Calculated properties

free-standing ZrO$_{2}$ slab (parent phase: polar orthorhombic Pca21, orientation: (100), cation layers: 6), P ∥ c, 2 H$_{2}$O(ads) per face, 26 Å² cell
functional: one-shot HSE06 on r²SCAN+rVV10 orbitals and geometries
remark: not checked against measurements
energy with respect to the bulk monoclinic (P21/c) phase and isolated H$_{2}$O at 0 K: 60.1 meV per cation
polymorph energy of the bulk from which the slab was cut, measured from the monoclinic (P21/c) bulk: 62.4 meV per cation

free-standing Hf$_{0.5}$Zr$_{0.5}$O$_{2}$ slab (parent phase: polar orthorhombic Pca21, orientation: (100), cation layers: 6), spontaneous polarization along c, Hf/Zr/Hf/Zr plane sequence, top and bottom surfaces each with 1 H$_{2}$O added per 26 Å²
functional: one-shot HSE06 on r²SCAN+rVV10 orbitals and geometries
remark: not checked against measurements
energy with respect to the bulk monoclinic (P21/c) phase and isolated H$_{2}$O at 0 K: 170.7 meV per cation
polymorph energy of the bulk from which the slab was cut, measured from the monoclinic (P21/c) bulk: 66.1 meV per cation

freestanding polar orthorhombic (Pmn2_1) HfO$_{2}$ (110) slab with 5 cation layers, indexed with a = 3.4 Å, b = 5.1 Å, c = 3.8 Å, coverage of 2 H$_{2}$O per 47 Å² on each surface
functional: r²SCAN+rVV10
remark: not checked against measurements
energy with respect to the bulk monoclinic (P21/c) phase and isolated H$_{2}$O at 0 K: 267.5 meV per cation
polymorph energy of the bulk from which the slab was cut, measured from the monoclinic (P21/c) bulk: 109.9 meV per cation